Compound	Space group	Case	Functional	Remark	Result
LaAu2	-	(110)-cut slab, ≈8 Å thick, Au → Cu substitution at the outermost Au sites	r2SCAN	-	density of electronic states g(E) within roughly 0.2 eV on either side of the Fermi level 0.773 states/eV per atom
TiRh5Ga4	P4/mmm, tetragonal	(1 1 0) surface plane, d_slab = 8.3 Å	r2SCAN+SOC	-	density of electronic states g(E) within roughly 0.2 eV on either side of the Fermi level 0.453 states/eV per atom
Sr6GeN2	C2/m, monoclinic	-	HSE12s	-	density of electronic states g(E) within roughly 0.2 eV on either side of the Fermi level 0.464 states/eV per atom
Au2Cu8Si	-	(100)-cut slab, ca. 13 Å thick, in the ordered crystal's own setting	GAM	-	density of electronic states g(E) within roughly 0.2 eV on either side of the Fermi level 0.284 states/eV per atom
Sc3PdGa2	P4/mmm	(101) surface, 6.3 Å film	PBEsol	-	density of electronic states g(E) within roughly 0.2 eV on either side of the Fermi level 0.968 states/eV per atom
Au5Ag6Cu	Immm, orthorhombic	(0 0 1) surface plane, d_slab = 12.0 Å	PBEsol	-	density of electronic states g(E) within roughly 0.2 eV on either side of the Fermi level 0.301 states/eV per atom
Cu5Sb	C2/m, monoclinic	-	r2SCAN	-	density of electronic states g(E) within roughly 0.2 eV on either side of the Fermi level 0.245 states/eV per atom
SrPdCuAsSb	P4/nmm, tetragonal	(1 0 0) surface plane, d_slab = 4.5 Å	vdW-DF3-opt1	doubtful	density of electronic states g(E) within roughly 0.2 eV on either side of the Fermi level 0.463 states/eV per atom
NbCoGe	P6_3mc, hexagonal	(11-20) surface plane, d_slab = 8.0 Å	r2SCAN-L	-	density of electronic states g(E) within roughly 0.2 eV on either side of the Fermi level 0.819 states/eV per atom
LaNbMnGe2	I-4m2, tetragonal	-	r2SCAN	-	density of electronic states g(E) within roughly 0.2 eV on either side of the Fermi level 0.533 states/eV per atom; spin polarisation near the Fermi level 18.89 %; largest atomic spin magnetic moment 3.393 Bohr magnetons
LuPb2	I4/mmm, tetragonal	(1 1 0) surface plane, d_slab = 10.9 Å	HSE06	-	density of electronic states g(E) within roughly 0.2 eV on either side of the Fermi level 0.694 states/eV per atom
Ca2Ir2Ni	Immm, orthorhombic	(1 0 0) surface plane, d_slab = 10.8 Å	r2SCAN+rVV10	doubtful	density of electronic states g(E) within roughly 0.2 eV on either side of the Fermi level 0.717 states/eV per atom
Zr3SiO	Cmcm, orthorhombic	(1 0 0) surface plane, d_slab = 3.5 Å	r2SCAN+SOC	-	density of electronic states g(E) within roughly 0.2 eV on either side of the Fermi level 0.494 states/eV per atom
Co4CuAl5	P4/mmm, tetragonal	(1 0 1) surface plane, d_slab = 11.1 Å	r2SCAN	-	density of electronic states g(E) within roughly 0.2 eV on either side of the Fermi level 0.316 states/eV per atom; spin polarisation near the Fermi level 10.16 %; largest atomic spin magnetic moment 1.753 Bohr magnetons
Y3PtIn3Sn2	-	(10-10)-cut slab, ca. 13 Å thick, in the ordered crystal's own setting	TM	-	density of electronic states g(E) within roughly 0.2 eV on either side of the Fermi level 0.378 states/eV per atom
Ti5O2	C2/c, monoclinic	(0 0 1) surface plane, d_slab = 5.4 Å	HSE06	-	density of electronic states g(E) within roughly 0.2 eV on either side of the Fermi level 0.463 states/eV per atom